Crystal  Symmetry  Case  Theory  Remark  Result
tetragonal Sc4AuZn3  #123  -  r2SCAN  -  density of states within about 0.2 eV of the Fermi energy 0.583 states/eV per atom
MgSnCu3Ag  R3m  -  r²SCAN-L  -  density of states within about 0.2 eV of the Fermi energy 0.167 states/eV per atom
CeFeGe3  I4mm  -  r2SCAN  doubtful: the average over energy may be far from the value at the Fermi level itself, and can even change the other way  density of states within about 0.2 eV of the Fermi energy 0.850 states/eV per atom
Hf2AlN3  Immm  -  BEEF-vdW  -  density of states within about 0.2 eV of the Fermi energy 0.235 states/eV per atom
orthorhombic NbMoSi2  #44  lattice parameters set to NbMoAs2 values  r²SCAN+SOC  -  density of states within about 0.2 eV of the Fermi energy 0.630 states/eV per atom; ⟨v_F⟩ 3.116 10⁵ m/s
cubic NbCu5  #216  -  SCAN+rVV10  -  density of states within about 0.2 eV of the Fermi energy 0.443 states/eV per atom
BaMgHg2Al2  P-3m1  on the lattice of BaMgAu2Al2  HISS+SOC  -  density of states within about 0.2 eV of the Fermi energy 0.321 states/eV per atom
cubic NbV2  #227  -  HSE06  -  density of states within about 0.2 eV of the Fermi energy 1.280 states/eV per atom
orthorhombic Ti2C  #58  lattice parameters set to Sc2C values  PBEsol  -  density of states within about 0.2 eV of the Fermi energy 0.892 states/eV per atom; free-carrier plasma energy averaged over all directions 3.231 eV; ⟨ρλ⟩ (orientational average) 12.83 10⁻¹⁶ Ω m²
tetragonal YScRuAg  #99  -  r2SCAN  -  density of states within about 0.2 eV of the Fermi energy 0.552 states/eV per atom; ⟨v_F⟩ 4.770 10⁵ m/s; free-carrier plasma energy averaged over all directions 4.774 eV; ab-plane unscreened plasma frequency 4.108 eV; intraband plasma frequency ω_p (E ∥ c) 5.884 eV; ⟨ρλ⟩ (orientational average) 13.04 10⁻¹⁶ Ω m²
tetragonal TaIrAuNi  #119  -  PBEsol+SOC  -  density of states within about 0.2 eV of the Fermi energy 0.460 states/eV per atom
hexagonal ZrNiCdAl  #187  -  r2SCAN  -  density of states within about 0.2 eV of the Fermi energy 0.398 states/eV per atom
Zr2N2Te  P63/mmc  -2% biaxial strain in the (0001) plane  r²SCAN+rVV10  -  density of states within about 0.2 eV of the Fermi energy 0.102 states/eV per atom; strain energy 13.30 meV/atom; average of the two in-plane principal stresses (tension taken as positive) -6.621 GPa
hexagonal YbHgSn  #186  (0001) in-plane biaxial strain of +2%  r²SCAN-L  doubtful  density of states within about 0.2 eV of the Fermi energy 0.162 states/eV per atom
HfIn3N4  Pm-3m  -  SCAN+rVV10  -  density of states within about 0.2 eV of the Fermi energy 0.258 states/eV per atom
orthorhombic VMnIrNi  #47  uniaxially strained by +2% along [100], zero transverse strain  PBEsol  doubtful  density of states within about 0.2 eV of the Fermi energy 0.833 states/eV per atom; ⟨v_F⟩ 3.160 10⁵ m/s; spin polarization near E_F 4.35 %; maximum local spin moment 2.066 μB; strain energy 5.116 meV/atom; axial stress under uniaxial loading (tensile positive) 6.523 GPa
monoclinic ordered Zr0.25Ti0.75Si  #8  under uniaxial strain of -2% in the [100] direction  HSE06  -  density of states within about 0.2 eV of the Fermi energy 0.249 states/eV per atom; strain energy 3.595 meV/atom; axial stress under uniaxial loading (tensile positive) -3.612 GPa
tetragonal Mg2LaAg2  #139  -  LDA  -  density of states within about 0.2 eV of the Fermi energy 0.705 states/eV per atom
orthorhombic Ti3Sn  -  -  PBEsol  -  density of states within about 0.2 eV of the Fermi energy 0.952 states/eV per atom
orthorhombic HfTaMo2C4  #65  -  MS0  -  density of states within about 0.2 eV of the Fermi energy 0.400 states/eV per atom
cubic HfZr3CN3  #221  -  r²SCAN-L  -  density of states within about 0.2 eV of the Fermi energy 0.292 states/eV per atom
PdInSn  F-43m  -  LDA  -  density of states within about 0.2 eV of the Fermi energy 0.349 states/eV per atom; ⟨v_F⟩ 10.67 10⁵ m/s
CuSiSO2  Pmc21  at 2 GPa  PBEsol+D3  -  density of states within about 0.2 eV of the Fermi energy 0.449 states/eV per atom
tetragonal TiW5Si4  #123  -  BEEF-vdW  -  density of states within about 0.2 eV of the Fermi energy 0.793 states/eV per atom